InGaZnO4 in a low-density amorphous state at 5.53 g/cm³, O atom (bonded to 2 In and 1 Ga; 3.89 Å from the defect) at interstitial H (charge -1; as H on metal; nearest metals Zn at 1.6 Å, Zn at 2.0 Å, Zn at 2.6 Å, Ga at 3.1 Å and Ga at 3.2 Å)
functional: LAK on r²SCAN geometries
remark: such values missed their lab check; a learned potential made the glass; usually not the lowest form at this charge
¹⁷O NMR quadrupolar coupling parameter C_Q: 4.86 MHz

α-cristobalite SiO2(101) with 4.9 Q³ silanols/nm², C atom (in C10H24N3W; bonded to 3 H and C; one of 6 alike) of the adsorbed product of the step O-H* + W(NtBu)2(NMe2)2 → O-W(NtBu)2(NMe2)* + HNMe2, coverage 0.61 per nm²
functional: r²SCAN ΔSCF on r²SCAN+rVV10 geometries
remark: its lab check passed, but had no case like this; the product may have lower forms
C 1s XPS binding energy referred to the vacuum level of the surface before adsorption and calibrated to a single measured peak: 289.85 eV